First-principles data

At the r2SCAN+rVV10 level, KCdP [#194] shows an elastic shear modulus of 24 GPa and an elastic modulus (E) of 59 GPa.